DFT results

tetragonal titanium aluminide (110)/trirutile magnesium antimonate (100) stack; r2SCAN+rVV10 with HSE06 band edges (remark: this method failed a lab check: a barrier's change between two metals on one substrate); n-type barrier height: -0.21 eV; p-type barrier height: 3.48 eV
In on InGaAs2(001); r2SCAN with HSE06 band edges (remark: this method failed a lab check: a barrier's change between two contacts on one III–V crystal; this method failed a lab check: a barrier's change between two nitrides or other such compounds on Si or Ge); n-type barrier height: 0.09 eV; p-type barrier height: 0.42 eV
AlGaAs₂(110) with a tantalum monoboride overlayer; r2SCAN with HSE06 band edges (remark: this method failed its lab check); n-type barrier height: 0.80 eV; p-type barrier height: 0.94 eV
boron arsenide (110) with a platinum overlayer; r2SCAN with HSE06 band edges (remark: this method failed a lab check: a barrier's change between two contacts on one III–V crystal; this method failed a lab check: a barrier's change between two nitrides or other such compounds on Si or Ge); n-type barrier height: 1.37 eV; p-type barrier height: 0.39 eV